Calculated properties

monoclinic S3Tl3Y (0 0 1) (P21/m) by r2SCAN -> electron affinity (semilocal DFT) 3.07 eV, IE (semilocal DFT) 4.66 eV